Simulation summary

Formula; Space group; System; Functional; Result
(100) TiVN surface; P4/nmm; 6.0 Å thick; DFT (r2SCAN); "average nearest-neighbor distance ⟨dNN⟩ 1.973 Å; distance between the top and bottom atomic planes of the slab 4.555 Å; minimum interatomic distance 1.870 Å"
(11-20) CdHg3Se2Te2 surface; R3m; 8.9 Å thick; DFT (r2SCAN); "average nearest-neighbor distance ⟨dNN⟩ 2.672 Å; distance between the top and bottom atomic planes of the slab 7.706 Å; minimum interatomic distance 2.584 Å"
(100) In4GaAs4Sb surface; I-4m2; 4.3 Å thick; DFT (r2SCAN); "average nearest-neighbor distance ⟨dNN⟩ 2.563 Å; distance between the top and bottom atomic planes of the slab 3.599 Å; minimum interatomic distance 2.391 Å"
CaCu2As2; P-3m1; (11-20) surface, 4.0 Å film; DFT (r2SCAN); "average nearest-neighbor distance ⟨dNN⟩ 2.435 Å; distance between the top and bottom atomic planes of the slab 2.089 Å; minimum interatomic distance 2.309 Å"
(11-20) TlNiGaF6 surface; P312; 10.4 Å thick; hybrid DFT (HSE06); "average nearest-neighbor distance ⟨dNN⟩ 1.960 Å; distance between the top and bottom atomic planes of the slab 10.19 Å; minimum interatomic distance 1.772 Å"
NiAs-type TiSe; P63/mmc; (11-20) surface, 6.7 Å film; DFT (r2SCAN); "average nearest-neighbor distance ⟨dNN⟩ 2.477 Å; distance between the top and bottom atomic planes of the slab 5.598 Å; minimum interatomic distance 2.410 Å"
(001) SrRh2As2 surface; P2_1/c; 8.4 Å thick; DFT (r2SCAN); "average nearest-neighbor distance ⟨dNN⟩ 2.551 Å; distance between the top and bottom atomic planes of the slab 6.652 Å; minimum interatomic distance 2.346 Å"
Rh4NiZn; -; (100)-oriented slab, thickness t ≈ 13 Å (ordered-cell indices), Co substitution at the outermost Ni sites; DFT-PBEsol; "average nearest-neighbor distance ⟨dNN⟩ 2.582 Å; thickness between the outermost atoms 11.17 Å; substituent–host NN distance in the slab 2.542 Å"
Mg2Sc6O; Fm-3m; (111) surface, 20.8 Å film; DFT (r2SCAN); "average nearest-neighbor distance ⟨dNN⟩ 2.439 Å; distance between the top and bottom atomic planes of the slab 18.38 Å; minimum interatomic distance 2.185 Å"
(11-20) CaRhSb2 surface; R3m; 4.3 Å thick; DFT (r2SCAN); "average nearest-neighbor distance ⟨dNN⟩ 2.711 Å; distance between the top and bottom atomic planes of the slab 3.131 Å; minimum interatomic distance 2.546 Å"
(100) TiV5 surface; Cmmm; 8.6 Å thick; DFT (r2SCAN); "average nearest-neighbor distance ⟨dNN⟩ 2.502 Å; distance between the top and bottom atomic planes of the slab 6.665 Å; minimum interatomic distance 2.455 Å"
(11-20) CsTbS2 surface; R-3m; 4.1 Å thick; DFT-PBEsol; "average nearest-neighbor distance ⟨dNN⟩ 2.810 Å; distance between the top and bottom atomic planes of the slab 2.755 Å; minimum interatomic distance 2.583 Å"
(10-10) Mg3PdGa2Al3 surface; P-62m; 11.9 Å thick; DFT (r2SCAN); "average nearest-neighbor distance ⟨dNN⟩ 2.637 Å; distance between the top and bottom atomic planes of the slab 10.49 Å; minimum interatomic distance 2.531 Å"
(101) PrZnSbO surface; P4/nmm; 7.5 Å thick; DFT-PBEsol; "average nearest-neighbor distance ⟨dNN⟩ 2.434 Å; distance between the top and bottom atomic planes of the slab 7.431 Å; minimum interatomic distance 2.204 Å"
(010) Ti2PtAl3 surface; Cmmm; 12.0 Å thick; DFT (r2SCAN); "average nearest-neighbor distance ⟨dNN⟩ 2.722 Å; distance between the top and bottom atomic planes of the slab 9.950 Å; minimum interatomic distance 2.680 Å"
(010) NiSnSb surface; Pmn2_1; 10.9 Å thick; DFT (r2SCAN); "average nearest-neighbor distance ⟨dNN⟩ 2.487 Å; distance between the top and bottom atomic planes of the slab 10.44 Å; minimum interatomic distance 2.425 Å"